DFT results

orthorhombic In<sub>4</sub>GaB<sub>2</sub>P<sub>7</sub> (space group Imm2), +2% equibiaxial strain in (010)
functional: SCAN
computed VBM–CBM gap: 0.6 eV